First-principles data

an adlayer of SiH on Si-terminated tetragonal WSi2(112) (1.24 nm² cell) was studied in RPBE//rev-vdW-DF2 (remark: not checked against measurements), where its mean formation energy per adsorbate (0.8 per nm², against SiH4(g) and H2(g)) equals 0.01 eV and its mean formation energy per adsorbate (9.6 per nm², against SiH4(g) and H2(g)) equals 0.02 eV.